Simulation summary

Q: What does r2SCAN meta-GGA give for Na2TlBiIBr5 (space group P1)?
A: The V/N is 35.4 Å3/atom.

Task: estimate the HSE06 hybrid DFT result for NaLi2BiCl6 (space group R3).
Answer: V/N 24.1 Å3/atom

Task: estimate the TM result for Mg2ZrO4 (space group C2/m).
Answer: V/N 12.9 Å3/atom

Q: What does PET-OMat-S (machine-learned potential) give for niobium germanium carbide MAX phase (space group P6_3/mmc)?
A: The V/N is 14.6 Å3/atom.

Q: What does HSE06 hybrid DFT give for LuBiO4 (space group C2/c)?
A: The V/N is 12.7 Å3/atom.

Task: estimate the r2SCAN meta-GGA result for PdNiF6 (space group R-3).
Answer: V/N 11.6 Å3/atom

Q: What does r2SCAN+D3(BJ) give for ZrSHCl (space group R3m)?
A: The V/N is 16.9 Å3/atom.

Task: estimate the DFT (PBEsol) result for Sc2BiSe (space group R-3m).
Answer: V/N 22.7 Å3/atom

Q: What does vdW-DF2 give for V3S2 (space group I4/mmm)?
A: The V/N is 16.4 Å3/atom.

Q: What does r2SCAN+SOC give for Hf2Si (dihafnium silicide) (space group I4/mcm) (+2% [110] uniaxial strain)?
A: The V/N is 18.7 Å3/atom.

Q: What does PET-OMat-S (machine-learned potential) give for CuHg2GaTe3S (space group Cm)?
A: The V/N is 29.7 Å3/atom.

Task: estimate the r2SCAN meta-GGA result for Mg3ZnSeTe3 (space group Cm).
Answer: V/N 30.6 Å3/atom